Computed values

MgZn4Te2Se3 (Cm) | rev-vdW-DF2 | m$_{h}$* (harmonic average over directions): 0.219 m_0
SrCaPb₂TeSeS₂ (Pm, No. 6) | LDA | m$_{h}$* (harmonic average over directions): 0.291 m_0
Cd$_{3}$ZnS$_{2}$Te$_{2}$ (P3m1) | LAK | m$_{h}$* (harmonic average over directions): 0.349 m_0
ScAl$_{4}$Sb$_{5}$ (I-4) | r2SCAN | m$_{h}$* (harmonic average over directions): 0.465 m_0
K5AuO2Te (P4/mmm) | r2SCAN | m$_{h}$* (harmonic average over directions): 2.056 m_0
PNO$_{2}$Br$_{6}$ (C2/m) | r²SCAN+D3(BJ) (remark: doubtful) | m$_{h}$* (harmonic average over directions): 1.879 m_0
KRbCa$_{2}$AsSb (P4mm) | r2SCAN (remark: doubtful) | m$_{h}$* (harmonic average over directions): 1.718 m_0
NaBaSrO$_{6}$I (F-43m) | mBJ (remark: doubtful) | m$_{h}$* (harmonic average over directions): 2.422 m_0
LiAgS (F-43m) | M11-L | m$_{h}$* (harmonic average over directions): 0.438 m_0
Ga$_{2}$Al$_{2}$Te$_{5}$S (Cm) | r²SCAN+D3(BJ) | m$_{h}$* (harmonic average over directions): 0.554 m_0 | mixing energy relative to GaAlS$_{3}$ and GaAlTe$_{3}$ in the Cmc21 structure: 40.56 meV per atom
Sr4BiTe2Br (I4/mmm) | r²SCAN+D4 | m$_{h}$* (harmonic average over directions): 0.446 m_0
Sr$_{3}$Mn$_{2}$O$_{8}$ (R-3m) | r²SCAN+rVV10 | m$_{h}$* (harmonic average over directions): 2.201 m_0 | largest local magnetic moment (spin contribution): 1.537 μB